Calculations on CuBiSeTe [R-3m] with PET-OMat-S+D3(BJ) (machine-learned potential) (remark: without LO-TO splitting) yield a highest phonon wavenumber at q = 0 (without LO–TO splitting) of 171 cm⁻¹.
Calculations on Nb5 W4 [I4/mmm] (-1% biaxial strain parallel to (001)) with LAK yield a calculated bandgap of 0.0 eV.